molybdenum (Mo) (Im-3m, cubic), Cl-F complex (substitutional Cl and off-center substitutional F on two Mo sites), 108-site supercell, pair separation 2.53 Å, lattice-site separation 3.15 Å, no common host neighbors, F coordinated by 4 Mo | DFT (r2SCAN) | change in the relaxation volume on pairing: 1.1 Å³ | largest displacement of a host atom: 0.09 Å | Bader charge of Cl: -0.79 e | shortest Cl-Mo distance: 2.43 Å | displacement of Cl off the lattice site: 0.72 Å | Bader charge of F: -0.79 e
amorphous In-Zn-O with In:Zn = 1:3, Zn atom (neighbours O at 1.96, 1.96, 1.97 and 2.04 Å; nearest metal Zn at 3.00 Å), sample 6, generated by quenching, no defect introduced | r²SCAN ΔSCF (remark: not checked against measurements; a learned potential made the glass) | core-level Zn 2p binding-energy shift (relative to its element's mean in the defect-free film): -0.21 eV
amorphous Ta2O5 with a surface OH concentration of 4.7 per nm², reaction O-H* + O-AlMeCl* → (O)2AlCl* + CH4 (later ligand exchange; following O-H* + AlMe2Cl → O-AlMeCl* + CH4; the grafted Al is bonded to one O and two OH of the surface), A = 1.27 nm² per surface cell | HSE06-D3(BJ)//r²SCAN+rVV10 (remark: r2SCAN+rVV10 missed its lab check on barriers; one patch of a glass that a learned potential made) | activation barrier: 0.80 eV | reverse barrier (from the adsorbed products): 1.24 eV
Si0.5Ge0.5(100)-(2×1) slab with every dimer atom bonded to a single Cl, etch step H(g) → H (on the site's own Si), with the surface's Si-Ge parted (the first reaction of H• near the Si-Ge back bond of (*Ge)(*GeCl)(*Si)SiCl), surface area of 1.22 nm² per cell | r²SCAN+rVV10 (remark: one random arrangement of the alloy) | length of the new Si-H bond in the product: 1.48 Å
tetragonal (P42/nmc) Hf0.75Zr0.25O2 with Al on 6.25% of the cation sites and compensating vacancies on 1.56% of the O sites, stress-free, one quasi-random Hf23Zr7Al2O63 cell | r²SCAN+rVV10 (remark: the tetragonal cell is distorted, and is tetragonal only on average) | density: 9.128 g/cm³
bare cubic TaN(100), distorted, surface Ta atom (bonded to 5 N, and to 2 C of the adsorbate; 0.6 Å below the adsorbate-free surface's top heavy atom) beside intact adsorbed thiophene, coverage 0.65 per nm² | r²SCAN on r²SCAN+rVV10 geometries (remark: the thin slab distorts; the surface is metastable, as it has a lower form) | Bader charge of Ta (ground state): 1.85 e | Bader charge of Ta (with the core hole, counting its charge): 1.35 e
molybdenum mononitride (MoN) (Pnma, orthorhombic), point defect Zr_Mo | PBEsol on r²SCAN geometries (remark: not checked against measurements; the perfect host can distort, which makes this less sure) | solution energy (against bulk Zr and bulk Mo): -1.83 eV
gas-phase reaction of CoCl2 with H2O giving the oxidative-addition product CoH(OH)Cl2 | transition-state theory with Eckart tunneling on CCSD(T)//ωB97X-D3(BJ) (remark: the same calculation in ωB97M-V missed its lab check on rates; a large T1 diagnostic; needs a change of spin, so may be far slower; may be far slower at low pressure; a path in another spin may be far faster; its basis overbinds saddles with such heavy atoms, so the barrier is probably too low) | log10 of the rate constant in cm³ molecule⁻¹ s⁻¹ (100 °C, doublet path, high-pressure limit): -44.0 | log10 of the rate constant in cm³ molecule⁻¹ s⁻¹ (200 °C, doublet path, high-pressure limit): -37.3 | log10 of the rate constant in cm³ molecule⁻¹ s⁻¹ (300 °C, doublet path, high-pressure limit): -32.9 | log10 of the rate constant in cm³ molecule⁻¹ s⁻¹ (400 °C, doublet path, high-pressure limit): -29.7
homogeneous gas-phase protolytic reaction between Zr(NH2)3Cl and NH3 producing Zr(NH2)4 and HCl | ωB97M-V//ωB97X-D3(BJ) (remark: this method missed its lab check on transition metals' reaction enthalpies) | reaction enthalpy at 298 K: 111.1 kJ/mol | Gibbs energy of reaction at 100 °C and 1 bar: 109.3 kJ/mol | Gibbs energy of reaction at 200 °C and 1 bar: 108.5 kJ/mol | Gibbs energy of reaction at 300 °C and 1 bar: 107.5 kJ/mol | Gibbs energy of reaction at 400 °C and 1 bar: 106.4 kJ/mol
O vacancy near the interface of a Hf0.5Zr0.5O2 and SiO2 bilayer on Si(001), Hf0.5Zr0.5O2 outermost, 4.6 Å into the amorphous Hf0.5Zr0.5O2 from interface 2, the first interface of SiO2 with Hf0.5Zr0.5O2, at a site bonded to 2 Hf + 1 Zr | hybrid DFT (HSE06) (remark: one site in one model; one charge is only metastable; the glass itself may hold the carrier; a nearby site is lower; a lower state of another sort isn't counted; not converged with the cell's size; a lower structure may be missing; this method missed its lab check) | transition level above valence band of Si (+2/0): 1.31 eV | transition level below conduction band of Si (+2/0): -0.19 eV | transition level above valence band of amorphous SiO2 (+2/0): 4.79 eV | transition level below conduction band of amorphous SiO2 (+2/0): 2.69 eV | transition level above valence band of amorphous Hf0.5Zr0.5O2 (+2/0): 4.48 eV | transition level below conduction band of amorphous Hf0.5Zr0.5O2 (+2/0): 0.82 eV
one oxygen atom introduced into the amorphous W2N structure, individual cell, highest-lying saddle on the easiest path for long-range transport, W at 1.96, 2.03, 2.05 Å, zero-point vibrational energy omitted | RPBE on rescaled r²SCAN geometries (remark: not checked against measurements; a cell of the glass isn't fully settled; the settled glass's own saddles weren't calculated, which makes the barrier unsure; a most stable site has a host atom moved to another place, and a lower one may have been missed; one hop may have a higher saddle; for H in metallic glasses such barriers are mostly above the measured ones; a learned potential made the glass) | activation energy of diffusion: 2.03 eV
Ga2O3 in the amorphous phase, O atom (neighbours Ga at 1.81 Å (which has 4 O), Ga at 1.89 Å (5 O), Ga at 1.94 Å (5 O)), defect-free, melt-quenched sample 5, broadened by 1 eV, energy scale aligned to the experimental peak of ZnO | r²SCAN with a full core hole (remark: such values missed their lab check; a learned potential made the glass) | onset of the O K-edge absorption (where the cross-section reaches 0.25 Mb): 532.23 eV | centroid of the O K-edge absorption (over 528 to 548 eV): 539.25 eV | peak energy of the O K-edge absorption (1st of 4 peaks): 534.2 eV | peak energy of the O K-edge absorption (2nd of 4 peaks): 537.4 eV | peak energy of the O K-edge absorption (3rd of 4 peaks): 540.7 eV | peak energy of the O K-edge absorption (4th of 4 peaks): 547.1 eV
amorphous GeSe2, one HCl molecule, at one cell's bottleneck, centred 2.49 Å from the nearest atom of the undisturbed glass, closest contact H to Se 2.13 Å | PBE0-D3(BJ) on r²SCAN+rVV10 geometries (remark: not checked against measurements; a learned potential made the glass; one of the path's saddles is unconfirmed, so the barrier may be too low) | barrier to permeation (highest point of the easiest path through the glass, relative to the free gas): 0.40 eV | barrier to diffusion (highest point of the easiest path through the glass, relative to the lowest site): 0.89 eV
amorphous In-Ga-Zn-O (In:Ga:Zn = 2:1:1), In atom (with a share of the trapped electrons; neighbours O at 2.20, 2.20, 2.25, 2.29 and 2.37 Å; nearest metal In at 2.78 Å; 3.38 Å from the defect) at interstitial H (charge -1; as a hydroxyl; nearest metals In at 2.4 Å, Ga at 2.5 Å, In at 2.8 Å, In at 2.8 Å and In at 3.2 Å) | DFT (r2SCAN) (remark: not checked against measurements; a learned potential made the glass; it may ionize in a larger cell; metals trap two of the electrons, and in HSE06 such forms are almost never as stable as charge +1; includes a lasting rearrangement of the glass; without the cell's charged background, about 0.2 eV higher per unit of positive charge; with the core hole its sign may differ) | initial-state In 1s binding-energy shift (relative to its element's mean in the defect-free film): -0.09 eV | initial-state In 1s binding-energy shift (relative to the same atom without the defect): 0.03 eV
α-cristobalite SiO2(101) with 4.9 single silanols per nm², reaction Ga-O-H* + ZrCl4 → Ga-O-ZrCl3* + HCl (next cycle's ligand exchange; following O-H* + GaMe3 → O-GaMe2* + CH4 and then O-GaMe2* + H2O → O-GaMe(OH)* + CH4 and then O-GaMe(OH)* + H2O → O-Ga(OH)2* + CH4; the grafted Ga is bonded to one O and one OH of the surface), 1.63 nm² cell | HSE06-D3(BJ)//r²SCAN+rVV10 (remark: not checked against measurements; the starting surface has a lower form) | adsorption energy before reaction (negative if bound): -1.80 eV | reaction energy (from the separated reactants to the separated products): -0.50 eV | reaction energy (from the separated reactants to the separated products, at the best site found): -0.75 eV | reaction energy (from the separated reactants to the adsorbed products, before desorption): -0.80 eV | desorption energy of the gaseous product: 0.30 eV
monoclinic zirconium oxide, Nb_Zr–N_O complex, charge state 0, at the O site coordinated by 4 Zr at 2.15–2.27 Å | DFT (r2SCAN) | Bader charge of O (one atom 2.2 Å from the defect's centre, the lower in value of 2 sorts there): -1.33 e | Bader charge of O (one atom 2.2 Å from the defect's centre, the higher in value of 2 sorts there): -1.25 e | Bader charge of O (one atom 2.3 Å from the defect's centre): -1.33 e | Bader charge of O (one atom 2.6 Å from the defect's centre): -1.25 e | Bader charge of Zr (one atom 2.7 Å from the defect's centre): 2.62 e | Bader charge of O (one atom 2.7 Å from the defect's centre): -1.32 e
Ir (Fm-3m), O-S pair (O off-centre on a vacant Ir site and S off-centre on a vacant Ir site), 108-site supercell, 2.92 Å apart, on lattice sites 2.72 Å apart, sharing no host neighbours, O beside 3 Ir, S beside 4 Ir | DFT (r2SCAN) (remark: this method missed its lab check on indium's pairs in Cu and Ag; may include binding to the vacancies beside the guests) | binding energy (positive if they attract): 0.818 eV
Sc–N bond breaking in ScCl2(H2O)-NHSc(OH)2(H2O) (ScN model cluster) by H2O2(aq) with its O–O bond retained, 3 extra explicit H2O, [etchant] = 1 M, incoming ligand coordinates to the metal first | PBE0-D3(BJ)/SMD//B3LYP-D4 (remark: this method missed its lab check; no saddle was found, so a constrained structure stands in for it; includes the metal's uptake of water; the metal may hold too few waters; forms with a further bridge, which can be much lower, were left out) | Gibbs energy of the third transition state relative to the separated reactants (Sc-N breaks, 25 °C): -37.2 kJ/mol
amorphous In-Ga-O with In:Ga = 1:5, O atom (bonded to 3 Ga at 1.88 to 1.95 Å), sample 4, generated by quenching, no defect introduced | HSE06 on r²SCAN geometries (remark: such values missed their lab check; a learned potential made the glass) | quadrupole coupling C_Q of ¹⁷O: 3.24 MHz
amorphous InGaZnO4 surface with 6.9 OH groups per nm², band of the O-H stretch of OH bonded to Al (one mode per cell) at the reacting site after the step O-AlMe(OiPr)* + H2O → O-Al(OH)(OiPr)* + CH4 (earlier: AlMe2(OiPr) monomer binds at O-H and loses Me as CH4), in-plane cell area of 1.2 nm² | DFT-PBEsol (remark: not checked against measurements; one small patch, and a learned potential made the glass; the product may have lower forms; rough, from few k-points) | infrared intensity (per cell, summed over both in-plane directions): 40 km/mol
elemental ruthenium (Ru) (P6_3/mmc, hexagonal), C_i-H_i defect pair, 96-site cell, pair separation 2.74 Å, 2 common host neighbours, C with 6 and H with 6 Ru neighbours | RPBE on rescaled r²SCAN geometries (remark: not checked against measurements) | binding energy (positive if they attract): -0.051 eV
amorphous In-Ga-Zn-O (In:Ga:Zn = 1:1:2), O atom (of a hydroxyl; neighbours Zn at 1.99 Å (which has 4 O), In at 2.27 Å (6 O), In at 2.36 Å (6 O); H at 0.967 Å; 0.97 Å from the defect) at interstitial H (charge +1; as a hydroxyl; nearest metals Zn at 2.4 Å, In at 2.6 Å, In at 2.7 Å, Zn at 2.9 Å and Zn at 3.0 Å), broadened by 1 eV, energy scale aligned to the experimental peak of ZnO | LAK with a full core hole on r²SCAN geometries (remark: such values missed their lab check; a learned potential made the glass) | onset of the O K-edge absorption (where the cross-section reaches 0.25 Mb): 533.02 eV | centroid of the O K-edge absorption (over 528 to 548 eV): 539.20 eV | peak energy of the O K-edge absorption (1st of 3 peaks): 534.6 eV | peak energy of the O K-edge absorption (2nd of 3 peaks): 539.7 eV | peak energy of the O K-edge absorption (3rd of 3 peaks): 542.3 eV
H interstitial near the amorphous ZrO2/amorphous Al2O3 interface, depth of 0.3 Å in amorphous Al2O3 from interface 2, 1 O neighbor(s) in charge state +1, 2 Zr neighbor(s) in charge state -1 | hybrid DFT (HSE06) (remark: one site in one model; the H stays a proton, with its electrons on the stack's own atoms; this method missed its lab check) | effective correlation energy U (charge 0): -2.29 eV
2×1-reconstructed H-terminated diamond (001), reaction NH2(g) + H* → NH3(g) (abstraction by a radical) at a surface C atom, A = 1.01 nm² per surface cell | rev-vdW-DF2//r²SCAN+rVV10 (remark: not checked against measurements) | adsorption energy before reaction (negative if bound): -0.18 eV | reaction energy (from the separated reactants to the separated products): -0.28 eV | reaction energy (from the separated reactants to the adsorbed products, before desorption): -0.52 eV | desorption energy of the gaseous product: 0.23 eV
boron monophosphide (BP) (F-43m, cubic), Sc replacing B at the coherent twin interface with (111) twin plane, rotation twin boundary, defect charge 0, with respect to the same defect in the bulk | r²SCAN (VASP) (remark: not checked against measurements; a lower structure may be missing) | site energy (1.0 Å from the fault's middle towards the anion face, in hexagonal stacking): 0.073 eV | site energy (1.6 Å from the fault's middle towards the cation face, in cubic stacking): -0.178 eV | site energy (3.6 Å from the fault's middle towards the anion face, in cubic stacking): 0.159 eV | site energy (4.3 Å from the fault's middle towards the cation face, in cubic stacking): 0.036 eV | site energy (6.9 Å from the fault's middle towards the cation face, in cubic stacking): 0.003 eV
wurtzite aluminium nitride, Y_Al–Ti_Al complex, charge -1, spin 1, about Cs symmetry, nucleus: Ti with 5 N at 2.04 to 2.69 Å, part of the defect and with the most spin | hybrid DFT (HSE06) (remark: transition-metal guests' couplings missed their lab check; the orbital term is left out, and may be large) | axial ⁴⁷Ti hyperfine coupling b (A∥ = a + 2b): -5.42 MHz
monoclinic hafnium dioxide, Y_Hf–W_Hf complex, charge -1, spin 1, about C1 symmetry, nucleus: Hf with 7 O at 2.04 to 2.24 Å, 3.4 Å from the atom with the most spin | hybrid DFT (HSE06) (remark: hardly checked against measurements for such a metal; the isotropic part lacks core polarization) | isotropic ¹⁷⁷Hf hyperfine coupling a: 8.43 MHz | axial ¹⁷⁷Hf hyperfine coupling b (A∥ = a + 2b): 0.27 MHz
SiH4 adsorbed on Si-terminated Mo3Si(110) precovered with 6.7 I per nm², 1.35 nm² cell | r²SCAN+rVV10//rev-vdW-DF2 (remark: the same calculation in rev-vdW-DF2 missed its lab check on clean surfaces; an adsorbed state may be short-lived; it binds differently on the clean surface) | change in adsorption energy from the clean surface (positive if weaker): 1.32 eV
hydroxylated bixbyite In2O3(111) surface with 3.4 bridging OH groups per nm², surface In atom (bonded to 5 O; 1.5 Å below the adsorbate-free surface's top heavy atom) beside the adsorbed product of the step O-H* + Ta(NMe2)5 → O-Ta(NMe2)4* + HNMe2, adsorbate coverage of 0.56 per nm² | PBEsol ΔSCF on r²SCAN+rVV10 geometries (remark: its lab check passed, but had no case like this; the product may have lower forms) | core-level In 3d5/2 binding-energy shift (relative to the substrate's own line): 0.39 eV
HfZrO4 (Pc), Si on Hf's site next to Si on Hf's site, polar orthorhombic phase, Hf and Zr in alternate (001) planes, charge +1, spin 1/2, about C1 symmetry, nucleus: Zr with 7 O at 2.09 to 2.29 Å, 3.7 Å from the atom with the most spin | hybrid DFT (HSE06) (remark: a lower, rearranged state exists; the isotropic part lacks core polarization) | axial ⁹¹Zr hyperfine coupling b (A∥ = a + 2b): -0.32 MHz
MgZnO2(Pmc21):Ce_Mg 6.25%, 1.3×10²¹ cm⁻³, chemically ordered alloy, periodic neutral impurities, r2SCAN lattice of the undoped host, spin-orbit coupling neglected | HSE06 on r²SCAN geometries (remark: not checked against measurements; unreliable, as the coarse k-mesh may polarize the carriers falsely) | magnetic moment per dopant: 1.04 μB | magnetic moment on Ce: 0.93 μB | magnetic moment on Ce's neighbors: -0.03 μB
reaction AlH(N(CH3)3)* → AlH* + N(CH3)3* on Al/Cu-terminated θ-CuAl2(101) | harmonic transition-state theory on r²SCAN+rVV10//rev-vdW-DF2 (remark: the same calculation in rev-vdW-DF2 missed its lab check on barriers) | log10 of the forward rate constant in s⁻¹ (200 °C): 4.4 | log10 of the forward rate constant in s⁻¹ (300 °C): 6.1 | log10 of the forward rate constant in s⁻¹ (400 °C): 7.2 | log10 of the backward rate constant in s⁻¹ (300 °C, per site at unit coverages): 6.5